First-principles data

SrY11Zn2S10 (C2/m) by r2SCAN meta-GGA => magnetic moment 0.00 μB/atom
AcInN2 (Pnma) by HSE06 hybrid DFT => magnetic moment 0.00 μB/atom
In2GaAs3 (Cmc2_1) by r2SCAN+rVV10 => magnetic moment 0.00 μB/atom
ordered Ge0.1Si0.9 (R-3m) by HSE06+D3 => magnetic moment 0.00 μB/atom
Lu6Ir7Ga16 (Fm-3m) by r2SCAN meta-GGA => magnetic moment 0.00 μB/atom
CuCdGeO4 (Pnma) by HSE06 hybrid DFT => magnetic moment 0.00 μB/atom
BaV4O10 (C2/m) by r2SCAN meta-GGA => magnetic moment 0.00 μB/atom
SrHo2Te4 (Pnma) by r2SCAN+rVV10 (remark: 4f moments left out) => magnetic moment 0.00 μB/atom
Ca2Sn3O8 (C2/m) by r2SCAN meta-GGA => magnetic moment 0.00 μB/atom
LiInO2 (R-3m) by r2SCAN meta-GGA => magnetic moment 0.00 μB/atom
Ag7Au11In2 (P-3m1) by r2SCAN meta-GGA => magnetic moment 0.00 μB/atom
akimotoite (MgSiO3) (R-3) by HSE06+D3 => magnetic moment 0.00 μB/atom
Li4Fe4V4O15(OH) (P1) by r2SCAN+U (remark: the magnetic order is undecided) => magnetic moment 0.03 μB/atom
Ba35PtO36 (Amm2) by r2SCAN0 => magnetic moment 0.00 μB/atom
Rb8IrSi45 (P-4m2) by r2SCAN meta-GGA => magnetic moment 0.00 μB/atom
SrFe7Sc15InS32 (Cm) by HSE06 hybrid DFT (remark: the magnetic order is undecided) => magnetic moment 0.07 μB/atom
Ca15MgBi8I8 (Pc) by r2SCAN+rVV10 => magnetic moment 0.00 μB/atom
CoNi2 (P6_3/mmc) by r2SCAN meta-GGA => magnetic moment 1.11 μB/atom
Lu4GaTe3 (Cmmm) by DFT (PBEsol) => magnetic moment 0.00 μB/atom
CuGaSnS4 (I-4) by HSE06 hybrid DFT => magnetic moment 0.00 μB/atom
Pd15Te4 (P2_13) by r2SCAN meta-GGA => magnetic moment 0.00 μB/atom
HgCrO4 (Pmn2_1) by r2SCAN meta-GGA => magnetic moment 0.00 μB/atom
CsCl-type LuPd (Pm-3m) by r2SCAN+rVV10 => magnetic moment 0.00 μB/atom
bcc Fe (Im-3m) by r2SCAN meta-GGA => magnetic moment 2.65 μB/atom; vs experimental value: saturation moment per atom 2.22 μB (from saturation magnetisation)